Computed values

When Ni2Si/InGaP2(110) is calculated with r2SCAN, the γ_int is 1.23 J/m2.
We ran r2SCAN+rVV10 with HSE06 band edges on the hexagonal InN(11-20)/cubic KCl(110) heterointerface and found that its E_v(InN) - E_v(KCl) is 2.55 eV and its E_c(InN) - E_c(KCl) is -3.36 eV.
When the orthorhombic BaB2Se6(001)/cubic Mg2Sn(110) heterointerface is calculated with r2SCAN+rVV10 with HSE06 band edges, the E_v(BaB2Se6) - E_v(Mg2Sn) is -1.22 eV and the E_c(BaB2Se6) - E_c(Mg2Sn) is 1.33 eV.
We ran r2SCAN+rVV10 on CuZn(110)/CaZrO3(001) and found that its interlayer distance at the interface is 2.32 Å.